We ran r²SCAN+rVV10 on Li17CoO18 (space group C2) (middle pair) (remark: doubtful: the cells may differ in a second way, such as a distortion that only some of them made, so their differences needn't come from the stated change) and found that its pairwise interaction energy ΔE_int (positive = repulsive) is -2.205 eV.
When Mg11MnB4N12 (space group I4/mmm) (middle pair) is calculated with revPBE0 (remark: doubtful: it includes the strain energy of another functional's geometry), the pairwise interaction energy ΔE_int (positive = repulsive) is 0.078 eV.
When Hg7BiO8 (space group P1) (middle pair) is calculated with optPBE-vdW (remark: doubtful: it includes the strain energy of another functional's geometry), the pairwise interaction energy ΔE_int (positive = repulsive) is -0.487 eV.
When ordered Cu2ZnSnSe0.5S3.5 (space group Cm, no. 8) (intermediate pair) is calculated with DFT-HSE06 (remark: doubtful: the reference from which the result counts may be unsound), the pairwise interaction energy ΔE_int (positive = repulsive) is 0.005 eV.
When Pt19Ir2Rh15 (space group P-1, no. 2) (large pair separation) is calculated with DFT-HSE06 (remark: doubtful: it includes the strain energy of another functional's geometry), the pairwise interaction energy ΔE_int (positive = repulsive) is 0.015 eV.
When Pd6IrCo5 (space group P3m1, no. 156) (intermediate pair) is calculated with PET-OMat-S (machine-learned potential), the pairwise interaction energy ΔE_int (positive = repulsive) is 0.013 eV.
When Ga8PGeAs5Sb (space group P1) (middle pair) is calculated with SG4 (remark: doubtful: it includes the strain energy of another functional's geometry), the pairwise interaction energy ΔE_int (positive = repulsive) is 0.060 eV.
We ran optB88-vdW on Ba9K9Sb8Te (space group R3m, no. 160) (large pair separation) (remark: doubtful: it includes the strain energy of another functional's geometry) and found that its pairwise interaction energy ΔE_int (positive = repulsive) is 0.166 eV.
When Ba2ZnSi2SO6 (space group P1) (far pair) is calculated with DFT-PBEsol, the pairwise interaction energy ΔE_int (positive = repulsive) is 0.465 eV.
We ran r²SCAN+SOC on HgIn9Ti4 (space group Pm, no. 6) (large pair separation) (remark: doubtful: it includes the strain energy of another functional's geometry) and found that its pairwise interaction energy ΔE_int (positive = repulsive) is 0.023 eV.
We ran MACE-MPA-0+D3(BJ) (machine-learned potential) on Ga3In9SbSe11 (space group P3, no. 143) (large pair separation) and found that its pairwise interaction energy ΔE_int (positive = repulsive) is -0.057 eV.
We ran HSEsol on Zn2Au5Pt (space group R-3m, no. 166) (large pair separation) (remark: doubtful: it includes the strain energy of another functional's geometry) and found that its pairwise interaction energy ΔE_int (positive = repulsive) is -0.225 eV.